Computed values

| compound | system | theory | remark | energy relative to the polar Pca21 phase [meV per formula unit] |
|---|---|---|---|---|
| lanthanum-doped HfO2, antipolar orthorhombic phase (Pbca), 12.5% of cation sites doped, 3.12% of oxygen sites vacant as compensation | stress-free, Hf28La4O62 SQS supercell, one configuration | DFT-r2SCAN | not checked against measurements | -0.7 |